Computed values

Crystal & Symmetry & Method & Result \\
\hline
Ba$_{2}$PF & P3m1 & r2SCAN+rVV10 & bulk over shear modulus 2.84; longitudinal sound speed 3.29 km/s; transverse sound speed 1.61 km/s; mean sound speed 1.81 km/s; Debye temperature 169 K; minimum lattice thermal conductivity 0.36 W/(m K) \\
GdPtSbO$_{6}$ & P312 & r²SCAN & site moments (Gd) 6.87 μB \\
trirutile-type NiSb$_{2}$O$_{6}$ & - & r2SCAN+U shifted to the HSE06 gap & refractive index at long wavelengths 1.99; electronic permittivity 3.98; refractive index at 589 nm 2.04; birefringence at long wavelengths 0.089; birefringence at 589 nm 0.085; Abbe number 28 \\
MgRhSn & P4/nmm & r²SCAN & nearest neighbours (Rh–Sn) 2.70 Å; nearest neighbours (Mg–Rh) 2.77 Å \\